homogeneous gas reaction SiHCl₃ + SiCl₂ → SiHCl₂SiCl₃ (bond insertion)
functional: r2SCAN-D4//ωB97X-D3(BJ)
reaction enthalpy ΔH_r (298 K): -148.5 kJ/mol

the gas-phase reaction WO2F2 → WOF2 + O
functional: ωB97M(2)//PBE0-D3(BJ)
remark: not checked against measurements
heat of reaction, ΔH, at 298 K: 686.1 kJ/mol

gas-phase reaction Ta(NtBu)(OtBu)3 → Ta(NtBu)(OH)(OtBu)2 + Me2C=CH2
functional: ωB97M-V//PBE0-D3(BJ)
remark: not checked against measurements
ΔrH(298 K): 78.2 kJ/mol
ΔG (298 K, 1 bar): 18 kJ/mol
ΔG (500 K, 1 bar): -26 kJ/mol
ΔG (700 K, 1 bar): -70 kJ/mol

the gas-phase reaction Bi(iPr)3 → BiH(iPr)2 + propene
functional: PBE0-D3(BJ)
remark: not checked against measurements
ΔrH(298 K): 100.4 kJ/mol
entropy of reaction, ΔS_rxn (T = 298 K, P = 1 bar): 182 J/(mol K)